First-principles data

When the band of the Hf-O stretch of OH bonded to Hf (one mode per cell) at the reacting site before the step (O)2HfCl2* + H2O → (O)2HfCl(OH)* + HCl (earlier: HfCl4 binds at O-H and loses Cl as HCl, then the grafted group loses Cl as HCl to another O-H) on hydroxylated m-HfO2(-111) (2.3 terminal OH and 2.3 μ-OH per nm²) (computational cell 1.3 nm² in area) is calculated with r2SCAN+rVV10, the mean bond length ⟨r⟩ of the stretching bonds is 1.988 Å and the axial component of the bond's Cartesian interatomic force constant is 15.7 eV/Å².